| Crystal | Space group | Theory | Remark | Result |
|---|---|---|---|---|
| Fe5RhGa6 | Cmmm | r²SCAN | - | magnetic moment per atom 0.14 Bohr magnetons per atom |
| Th3AsSe2 | C2/c | r²SCAN+rVV10 | - | formation energy of the most stable exchange antisite pair 6.90 eV |
| Ag3AsS4 | Pmn21 | HSE | - | computed E_g (direct) 1.75 eV |
| HfPd5 | Cmmm | r²SCAN+rVV10 | - | crystal density 12.81 g/cm³; E_hull (compound itself excluded from the hull) -15 meV per atom; cohesive energy E_c 5.47 eV/atom; DOS(E_F) 0.30 per eV per atom |
| CdBi2(111) slab | Pnnm | r²SCAN+rVV10 | perhaps lowered by a distortion | surface energy per unit area 0.48 J m-2 |
| ZnHfF6 | R-3 | DD-r²SCANH with spin-orbit coupling | - | computed band-gap energy 12.17 eV |
| Sr4Hf3SnO12(001) slab | P-1 | r²SCAN | - | surface energy per unit area 1.31 J m-2 |
| Hf5ZrN6 | C2/m | GGA-PBEsol | - | magnetic moment per atom 0.00 Bohr magnetons per atom |
| BiScSe3 | P2_1/m | r²SCANh | - | computed E_g (direct) 1.93 eV; computed band-gap energy (incl. SOC) 1.03 eV; crystal density 5.81 g/cm³; E_hull (compound itself excluded from the hull) 26 meV per atom |
| BaAg2SiTe4 | I222 | r²SCAN+rVV10 | - | compression modulus 32 GPa |
| aragonite CaCO3 | Pnma | r²SCAN | - | magnetic moment per atom 0.00 Bohr magnetons per atom |
| AgAu7 | Fm-3m | r²SCAN+rVV10 | - | elongation of the Wulff shape 1; Wulff shape flatness 1; area fraction of the dominant facet family in the Wulff shape 46 %; average surface energy γ_avg of the Wulff particle 1.304 J m-2; 5 nm particle formation energy 0.146 eV/atom; ECS sphericity 0.96 |